Calculated properties

compound; symmetry; system; functional; result
CuGa2PSe2; I-4m2; using the CuGa2AsSe2 cell parameters; r2SCAN; theoretical smallest valence-to-conduction band gap at the same k-point 0.352 eV
Hf-Zr-Zn compound HfZr4Zn; P4/mmm; biaxial ε∥ = +1.5%, (100) plane; r2SCAN; average volume per atom 22.0 A^3/atom